DFT results

## PbCu2O2 (I41/amd)
SG4 results
remark: doubtful
directionally averaged hole effective mass (harmonic mean): 0.914 m₀

## monoclinic Pd8Cu2In(100) slab (C2/m), 13.2 Å film
rev-vdW-DF2 results
calculated energy gap: 0.00 eV

## K2NiF4-type dibarium stannate, Ge incorporated on the O sublattice (Ge_{O}) (next to 1 Sn), 1 in 20
r²SCAN+rVV10 results
total spin magnetic moment of the cell: 2 μB
largest local spin magnetic moment μ_spin: 0.716 μB

## AuAsS4 (P-1), neutral Au-on-S antisite (site 3 of 4), 36-atom cell
DD-PBE0 results
remark: doubtful
calculated largest gap near E_F: 1.119 eV

## Ti4BiN2S (P-6m2), neutral Ti-on-Bi antisite, 32-atom cell, from the pure elements
AM05 results
remark: doubtful: it includes the strain energy of another functional's geometry
ΔE_f: 0.34 eV

## tetragonal IrNi2(001) slab (I4/mmm), 15.4 Å film
HSE06 results
density of states within about 0.2 eV of the Fermi energy: 1.005 states/eV per atom

## trigonal HfZr2SSe5 (P3m1), As incorporated on the Se sublattice (As_{Se}) (site 3 of 5), 1 in 20
OFR2 results
remark: doubtful
total spin magnetic moment of the cell: 0.333 μB
largest local spin magnetic moment μ_spin: 0.049 μB

## rhombohedral AgRu(11-20) slab (R-3m), 5.4 Å film
PBEsol results
calculated energy gap: 0.00 eV